DFT results

When MgHf3C [Pm-3m] (on the lattice of MgTi3C) is calculated with DFT (r2SCAN), the calculated energy band gap is 0.0 eV.

When β-NaS [P63/mmc] (+3% biaxial strain in the (0001) plane) is calculated with GW (G0W0 from PBE), the calculated energy band gap is 3.1 eV.

When trigonal Al₄AsN₃ [P3m1, trigonal] (pressurized to 3 GPa) is calculated with DFT (r2SCAN), the calculated energy band gap is 0.0 eV.

We ran r²SCAN50+SOC on SnSiO4 [C2221] and found that its calculated energy band gap is 8.4 eV.